DFT results

We ran r²SCAN on an O atom (bonded to 1 In and 2 Ga; 3.87 Å from the defect) at an O vacancy (charge +2; the missing O was bonded to 3 In and 1 Zn; nearest metals Zn at 1.7 Å, In at 2.2 Å, In at 2.3 Å, Ga at 3.1 Å and Ga at 3.3 Å) in am-InGaZnO4 (remark: such values missed their lab check; a learned potential made the glass; includes a lasting rearrangement of the glass) and found that its ¹⁷O QCC (C_Q) is 3.94 MHz and its EFG asymmetry parameter η is 0.13.